Calculated properties

[HSE06 on r2SCAN geometries] S-substituted 4H-SiC (P63mc, 2.78% of Si atoms replaced, dopant density 1.3×10²¹ cm⁻³), periodic array of neutral dopants, hexagonal site beside 4 C, at the undoped r2SCAN lattice, site symmetry m, no SOC (remark: not checked against measurements; another form is close in energy, and other methods may prefer it): calculated average in-gap impurity band energy relative to the VBM = 1.25 eV, calculated low-energy edge of the impurity band in the forbidden gap, measured from the VB top = 1.02 eV, calculated E_top − E_VBM for the impurity band in the gap = 1.43 eV, occupancy of the in-gap impurity band = 100 %, S character of the in-gap impurity band = 23 %, contribution of the atoms neighboring S to the in-gap impurity band = 41 %
[HSE06 on r2SCAN geometries] β-Ga2O3:P (C2/m) with [P] = 1.6×10²¹ cm⁻³ (4.17% of the Ga sites), uncharged dopants in a regular array, each next to 4 oxygen atoms, r2SCAN lattice as before doping, mirror-only site symmetry, SOC ignored (remark: not checked against measurements; another form is close in energy, and other methods may prefer it): calculated average in-gap impurity band energy relative to the VBM = 2.78 eV, calculated low-energy edge of the impurity band in the forbidden gap, measured from the VB top = 2.52 eV, calculated E_top − E_VBM for the impurity band in the gap = 2.84 eV, occupancy of the in-gap impurity band = 100 %, P character of the in-gap impurity band = 35 %, contribution of the atoms neighboring P to the in-gap impurity band = 44 %
[DFT (r2SCAN)] Ge (Fd-3m) doped with 0.781 at.% substitutional O (3.4×10²⁰ cm⁻³), periodic array of neutral dopants, at the undoped r2SCAN lattice, site symmetry mm2, no spin-orbit coupling, conduction band edge taken at L (remark: not checked against measurements; another form is close in energy, and other methods may prefer it; its carriers are neither clearly free nor bound; the valence band edge is ill-defined): calculated average in-gap impurity band energy relative to the VBM = 0.15 eV, calculated low-energy edge of the impurity band in the forbidden gap, measured from the VB top = -0.10 eV, calculated E_top − E_VBM for the impurity band in the gap = 0.40 eV, occupancy of the in-gap impurity band = 5 %, O character of the in-gap impurity band = 3 %, contribution of the atoms neighboring O to the in-gap impurity band = 34 %
[HSE06 on r2SCAN geometries] Si (Fd-3m) with Se on 3.12% of the Si sites (1.5×10²¹ cm⁻³), periodic array of neutral dopants, at the undoped r2SCAN lattice, no spin-orbit coupling (remark: not checked against measurements; its carriers are neither clearly free nor bound): calculated average in-gap impurity band energy relative to the VBM = 1.02 eV, calculated low-energy edge of the impurity band in the forbidden gap, measured from the VB top = 0.54 eV, calculated E_top − E_VBM for the impurity band in the gap = 1.42 eV, occupancy of the in-gap impurity band = 100 %, Se character of the in-gap impurity band = 12 %, contribution of the atoms neighboring Se to the in-gap impurity band = 32 %
[DFT (r2SCAN)] Si (Fd-3m) with Cd on 3.12% of the Si sites (1.5×10²¹ cm⁻³), periodic array of neutral dopants, at the undoped r2SCAN lattice, no spin-orbit coupling (remark: not checked against measurements; its carriers are neither clearly free nor bound; the valence band edge is ill-defined): calculated average in-gap impurity band energy relative to the VBM = 0.19 eV, calculated low-energy edge of the impurity band in the forbidden gap, measured from the VB top = -0.09 eV, calculated E_top − E_VBM for the impurity band in the gap = 0.58 eV, occupancy of the in-gap impurity band = 39 %, Cd character of the in-gap impurity band = 17 %, contribution of the atoms neighboring Cd to the in-gap impurity band = 31 %
[HSE06 on r2SCAN geometries] O-substituted 4H-SiC (P63mc, 2.78% of C atoms replaced, dopant density 1.3×10²¹ cm⁻³), dopants: neutral and periodic, site: quasi-cubic, neighbors: 4 Si, lattice: undoped r2SCAN, site symmetry: m, SOC: off (remark: not checked against measurements; another form is close in energy, and other methods may prefer it): calculated average in-gap impurity band energy relative to the VBM = 1.27 eV, calculated low-energy edge of the impurity band in the forbidden gap, measured from the VB top = 1.03 eV, calculated E_top − E_VBM for the impurity band in the gap = 1.39 eV, occupancy of the in-gap impurity band = 100 %, O character of the in-gap impurity band = 17 %, contribution of the atoms neighboring O to the in-gap impurity band = 39 %
[TASK on r2SCAN geometries] oxygen-doped GaSb (F-43m) with a dopant concentration of 2.7×10²⁰ atoms/cm³ (1.56% of the antimony replaced), neutral dopant superlattice, lattice fixed at the undoped r2SCAN+rVV10 value, 3m site, without SOC (remark: not checked against measurements; another form is close in energy, and other methods may prefer it): calculated average in-gap impurity band energy relative to the VBM = 0.66 eV, calculated low-energy edge of the impurity band in the forbidden gap, measured from the VB top = 0.09 eV, calculated E_top − E_VBM for the impurity band in the gap = 0.82 eV, occupancy of the in-gap impurity band = 50 %, O character of the in-gap impurity band = 4 %, contribution of the atoms neighboring O to the in-gap impurity band = 28 %
[DFT (r2SCAN)] S-substituted 4H-SiC (P63mc, 6.25% of C atoms replaced, dopant density 3.0×10²¹ cm⁻³), ordered array of neutral impurities on hexagonal (h) sites, 4 nearest-neighbor Si, pure host's r2SCAN lattice, local symmetry 3m, spin-orbit coupling neglected (remark: not checked against measurements; the structure may be peculiar to so small a cell; another form is close in energy, and other methods may prefer it): calculated average in-gap impurity band energy relative to the VBM = 1.33 eV, calculated low-energy edge of the impurity band in the forbidden gap, measured from the VB top = 0.22 eV, calculated E_top − E_VBM for the impurity band in the gap = 1.89 eV, occupancy of the in-gap impurity band = 100 %, S character of the in-gap impurity band = 8 %, contribution of the atoms neighboring S to the in-gap impurity band = 38 %
[LAK on r2SCAN geometries] SiGe (F-43m) with S on 3.12% of the Si sites (7.3×10²⁰ cm⁻³), ordered alloy, periodic array of neutral dopants, at the undoped r2SCAN lattice, site symmetry -43m, no spin-orbit coupling (remark: not checked against measurements; another form is close in energy, and other methods may prefer it; its carriers are neither clearly free nor bound): calculated average in-gap impurity band energy relative to the VBM = 0.97 eV, calculated low-energy edge of the impurity band in the forbidden gap, measured from the VB top = 0.51 eV, calculated E_top − E_VBM for the impurity band in the gap = 1.13 eV, occupancy of the in-gap impurity band = 97 %, S character of the in-gap impurity band = 13 %, contribution of the atoms neighboring S to the in-gap impurity band = 44 %
[TASK on r2SCAN geometries] Ge (Fd-3m) with O on 1.56% of the Ge sites (6.8×10²⁰ cm⁻³), periodic array of neutral dopants, at the undoped r2SCAN lattice, site symmetry mm2, no spin-orbit coupling, conduction band edge taken at L (remark: not checked against measurements; another form is close in energy, and other methods may prefer it; its carriers are neither clearly free nor bound; the valence band edge is ill-defined): calculated average in-gap impurity band energy relative to the VBM = 0.19 eV, calculated low-energy edge of the impurity band in the forbidden gap, measured from the VB top = -0.09 eV, calculated E_top − E_VBM for the impurity band in the gap = 0.49 eV, occupancy of the in-gap impurity band = 2 %, O character of the in-gap impurity band = 3 %, contribution of the atoms neighboring O to the in-gap impurity band = 38 %
[TASK on r2SCAN geometries] rhombohedral InGaZnO4 (R3m) with Sb substituting for 11.1% of the Ga (1.4×10²¹ dopants per cm³), gallium and zinc occupying different crystal layers, neutral dopant superlattice, r2SCAN cell parameters of the undoped host, site symmetry m (C_s), SOC excluded (remark: not checked against measurements; another form is close in energy, and other methods may prefer it): calculated average in-gap impurity band energy relative to the VBM = 1.89 eV, calculated low-energy edge of the impurity band in the forbidden gap, measured from the VB top = 1.51 eV, calculated E_top − E_VBM for the impurity band in the gap = 1.99 eV, occupancy of the in-gap impurity band = 100 %, Sb character of the in-gap impurity band = 32 %, contribution of the atoms neighboring Sb to the in-gap impurity band = 49 %